DFT results

Calculations on an O atom (bonded to 1 Ga and 2 Zn at 1.83 to 1.95 Å) (the higher in coupling of 2 such) in a-InGaZnO4 model prepared by cooling at 3 K/ps (pristine structure from quench run 2) with LAK on r2SCAN geometries (remark: such values missed their lab check; a learned potential made the glass) yield a ¹⁷O quadrupole coupling constant (C_Q) of 4.69 MHz.